formula & case & theory & remark & result \\
\hline
cleavage of hydrogen from surface-bound SiH3N(CH3)2, with SiH2N(CH3)2 and H both staying adsorbed, on tetragonal MoSi2(112) terminated by silicon & - & RPBE//rev-vdW-DF2 & not checked against measurements & reaction energy at infinite separation of the adsorbed species -0.94 eV \\
a-Si3N4 slab terminated by NH2 (4.3 nm⁻²) and NH (4.3 nm⁻²) & reaction OctSH → C8H17S* + H* (by S-H scission, opening one of the surface's Si-N bonds; OctSH = 1-octanethiol), surface cell area 2.33 nm² & rev-vdW-DF2//r²SCAN+rVV10 & not checked against measurements; its edge-sharing tetrahedra may be unusually reactive; one patch of a glass that a learned potential made; the slab has a lower form & adsorbed-product state energy with respect to the isolated reactants -0.61 eV \\
a-HfO2 slab with 6.7 surface OH per nm² & reaction O-H* + HfCp(NMe2)3 → O-Hf(C5H5)(NMe2)2* + HNMe2 (HfCp(NMe2)3 = (cyclopentadienyl)tris(dimethylamido)hafnium) at a full inhibitor layer of trichloro(propyl)silane (bound by Si(nPr)Cl3 + H* → SiC3H7Cl2* + HCl; 2.5 per nm²), less one molecule per cell,, surface cell area 1.19 nm² & r²SCAN+rVV10 & not checked against measurements; a surface atom is drawn up, over an unknown barrier; one patch of a glass that a learned potential made & adsorbed-product state energy with respect to the isolated reactants -0.55 eV; overall reaction energy, separated reactants to separated products 0.04 eV \\
Si(111):H (1 H per top Si) & etch step (*Si)3SiH + I(g) → (*Si)3Si• + HI(g) (I• taking H), cell area 1.15 nm² & HSE06-D3(BJ)//r²SCAN+rVV10 with a ωB97M-V cluster correction & not checked against measurements; the product is barely a minimum; without the halogen atom's spin-orbit coupling & final-state energy relative to the separated reactants (products still adsorbed) 0.00 eV \\
RuO(CH2CHCHCH2)(a) → Ru(CH2CHCHCH2)(a) + O(a) on the Ru(0001) facet & - & optB88-vdW//rev-vdW-DF2 & this method puts whole depositions too far uphill & reaction energy at infinite separation of the adsorbed species -0.19 eV \\
otherwise hydrogen-covered (110) surface of silicon & reaction SiCl3* + H* → SiCl2* + HCl(g) (elimination from an adsorbed fragment; the group's Cl leaves with the other site's H, and its Si atom bonds to that site) at two bonded surface atoms (Ge-SiCl3 and Ge-H), cell area 1.25 nm² & RPBE//r²SCAN+rVV10 & not checked against measurements & ΔE_rxn (to separated products) 1.79 eV; reaction energy (to the adsorbed products, before desorption) 1.90 eV; desorption energy of the gas-phase product -0.11 eV \\
clean W(110) surface & reaction HfCp(NMe2)3 → C11H22HfN3* + H* (by C-H scission; HfCp(NMe2)3 = (cyclopentadienyl)tris(dimethylamido)hafnium) at a full inhibitor layer of CF3COOH (bound by CF3COOH → C2OF3* + O* + ½ H2; 3.4 per nm²), surface cell area 1.48 nm² & r²SCAN+rVV10 & not checked against measurements; a product has no bond to the surface, and might desorb & adsorbed-product state energy with respect to the isolated reactants -1.95 eV \\
COOH* → CO* + OH* over Ni-terminated δ-Ni2Si (100) (b < a < c) & - & optB88-vdW//rev-vdW-DF2 & not checked against measurements & reaction energy at infinite separation of the adsorbed species -1.02 eV \\
cleavage of iodine from surface-bound WOI3, with WOI2 and I both staying adsorbed, on tetragonal WSi2(112) terminated by silicon & - & optB88-vdW//rev-vdW-DF2 & this method puts whole depositions too far uphill; the surface itself rearranges & reaction energy at infinite separation of the adsorbed species -0.68 eV \\
surface decomposition of AlHBr* to AlBr* + H* on the Al termination of Al3Ta(110) & - & RPBE//rev-vdW-DF2 & this method puts whole depositions too far uphill; the surface itself rearranges & reaction energy at infinite separation of the adsorbed species 0.66 eV \\
bond scission of adsorbed Si3H8 that gives SiH3SiH2* and SiH3* on the Si-terminated (10-12) surface of TaSi2 & - & r²SCAN+rVV10//rev-vdW-DF2 & not checked against measurements & reaction energy at infinite separation of the adsorbed species -1.50 eV \\
surface decomposition of SiBrCl3* to SiBrCl2* + Cl* on the Si termination of Mo5Si3(110) & - & r²SCAN+rVV10//rev-vdW-DF2 & not checked against measurements & reaction energy at infinite separation of the adsorbed species -1.58 eV \\